Calculated properties

r²SCAN+rVV10 predicts that the etch step H2O2(g) → H2O (near the surface, with no covalent bond to it) + O (on the site's neighbour Si and a further Si), with the surface's Si-Si parted (the first reaction of H2O2 near the Si-Si back bond of (*Si)2(*SiH)SiH; biaxially strained by -2%) on hydrogen-passivated Si(100)-2×1 surface with one hydrogen atom on each dimer atom (A_cell = 1.14 nm²) (remark: a structure isn't fully relaxed) has a μ_⊥(products adsorbed) − μ_⊥(initial surface) per cell, positive toward the vacuum of -0.38 e Å. r²SCAN+rVV10 gives the reaction SiH3(NiPr2) → SiH3* + NiPr2* (dissociative adsorption) on bare monoclinic HfO₂(1̄11) (A_cell = 1.31 nm²) a product-state change in the outward cell dipole, referenced to the surface before the step of 0.18 e Å. r²SCAN+rVV10 gives the etch step (*Ge)2Ge(OH)2 + H2O(g) → (*Ge)Ge(OH)3 + *GeH (H2O breaking the Ge-Ge back bond; once the site has reacted with 1 H2O) on hydrogen-passivated Ge(100)-2×1 surface with one hydrogen atom on each dimer atom (A_cell = 1.28 nm²) a Δμ_⊥ per cell (initial surface → TS, outward positive) of 0.06 e Å, a net charge on the reacting O atom at the transition state from Hirshfeld population analysis of -0.19 e, a net charge on the reacting H atom at the transition state from Hirshfeld population analysis of 0.03 e and a μ_⊥(products adsorbed) − μ_⊥(initial surface) per cell, positive toward the vacuum of -0.10 e Å.